DFT results

vdW-DF3-opt2 gives the (100) surface of IrPt (P4/nmm) (9.6 Å film) (remark: doubtful: it includes the strain energy of another functional's geometry) a γ_surf of 2.83 J m-2.

HSE gives a cubic CrIrGa2(110) slab (No. 225) (film 4.3 angstroms in thickness) (remark: doubtful: it includes the strain energy of another functional's geometry) a γ_surf of 1.26 J m-2.

r²SCAN gives orthorhombic LaNi2Ga5 (No. 71) a ΔE_f of -0.57 eV atom⁻¹.

AM05 gives tetragonal ordered GaP0.8As0.2 (No. 119) a directionally averaged hole effective mass (harmonic mean) of 0.186 m_0.

PET-OMat-S (machine-learned potential) predicts that trigonal CsMnInCl6 (No. 149) has an elastic stiffness constant C44 of 5.54 GPa, a ν (Hill average) of 0.317, a polycrystalline longitudinal elastic wave velocity v_l of 2.917 km s⁻¹, a shear sound speed (polycrystalline) of 1.509 km s⁻¹ and a Debye temperature from elastic constants of 155.6 K.

r²SCAN gives monoclinic CaPb2SnTe3S (No. 6) an average distance between Te and its 6 nearest neighbours of 3.225 Å and an average distance between S and its 6 nearest neighbours of 3.093 Å.

MS-B86bl predicts that the (10-10) surface of CaMgPt2Al2 (P-3m1) (15.2 Å film) (remark: doubtful: it includes the strain energy of another functional's geometry) has a γ_surf of 1.64 J m-2.

r²SCAN gives a zinc-on-lithium substitution (site 1 of 2) in Föppl-structure lithium peroxide (substituted fraction x = 1/36) a net spin magnetization integrated over the cell of 1 μB and a maximum spin magnetic moment on a single atom of 0.081 μB.

mBEEF predicts that an orthorhombic Sc6Zn5Sn(010) slab (No. 65) (film 21.3 angstroms in thickness) has a work function of 3.83 eV.

HSE predicts that a monoclinic HfTi4MoN6(100) slab (No. 12) (film 9.1 angstroms in thickness) has a calculated bandgap of 0.00 eV.

HISS predicts that an isolated sheet of rhombohedral SnGeO3 (No. 148) (2 monolayers) has a calculated min. direct gap of 4.346 eV and a directionally averaged hole effective mass (harmonic mean) of 1.539 m_0.

r²SCAN gives a neutral Hf-on-Ta antisite (site 1 of 3) in HfTa3V4C8 (Pm) (32-atom cell, from the pure elements) a formation enthalpy of -0.60 eV.

r²SCAN gives a (100)-cut slab of EuTiO3Cl (approx. thickness 9 Å, Se instead of the outermost O) a maximum spin magnetic moment on a single atom of 6.284 μB.

r²SCAN predicts that tetragonal CsRbNa2S2 (No. 99) has a calculated maximum bandgap in the neighbourhood of the Fermi energy of 2.962 eV and a calculated energy gap between occupied and unoccupied states of 2.962 eV.

GGA-PBEsol predicts that MgAlB4 (P6/mmm) has a volume per atom of 8.9 A^3/atom.

r²SCAN gives a tetragonal VSn(001) slab (No. 139) (film 22.3 angstroms in thickness) a work function of 4.45 eV.

r²SCAN gives a cobalt-on-iron substitution (next to 4 Al and 10 Fe) in tetragonal triiron aluminide (No. 123) (substituted fraction x = 1/24) a mean density of states in a window of roughly ±0.4 eV centred on E_F of 0.531 states/eV per atom, a spin polarisation near the Fermi level of -35.05 %, a net spin magnetization integrated over the cell of 58.32 μB and a maximum spin magnetic moment on a single atom of 2.802 μB.

GGA-PBEsol predicts that trigonal Hf2ZrSiC4 (No. 156) has a directionally averaged hole effective mass (harmonic mean) of 0.927 m_0, an isotropic shear modulus μ (Hill approximation) of 50.81 GPa, a Young's modulus (Voigt–Reuss–Hill average) of 138.1 GPa, an elastic stiffness constant C11 of 243.2 GPa and an elastic stiffness constant C12 of 126.2 GPa.

GGA-PBEsol predicts that the (11-20) surface of ScMoO2 (R-3m) (6.0 Å film) has a γ_surf of 0.39 J m-2.

GGA-PBEsol gives Sr5Mg4Zn (P4/mmm) an elastic stiffness constant C33 of 30.61 GPa, an elastic stiffness constant C44 of 20.00 GPa, a ν (Hill average) of 0.235, a polycrystalline longitudinal elastic wave velocity v_l of 3.689 km s⁻¹, a shear sound speed (polycrystalline) of 2.172 km s⁻¹ and a Debye temperature from elastic constants of 221.7 K.

LDA gives a cubic ScRhCuAl(110) slab (No. 216) (film 6.5 angstroms in thickness) a work function of 4.23 eV.

LDA gives monoclinic Sc6P3As2Sb (No. 12) a mean density of states in a window of roughly ±0.4 eV centred on E_F of 0.184 states/eV per atom.

GGA-PBEsol predicts that cubic Ca2RuAlO6 (No. 225) (remark: not the ground state; doubtful) has an isotropic shear modulus μ (Hill approximation) of 100.8 GPa, a Young's modulus (Voigt–Reuss–Hill average) of 255.1 GPa, an elastic stiffness constant C11 of 329.6 GPa, an elastic stiffness constant C12 of 107.4 GPa, an elastic stiffness constant C44 of 94.45 GPa and a maximum zone-centre phonon frequency ω_max of the modelled cell of 866.1 cm⁻¹.

HSEsol predicts that the (010) surface of Ba2HfOS3 (Immm) (7.5 Å film) has an EA of 2.46 eV.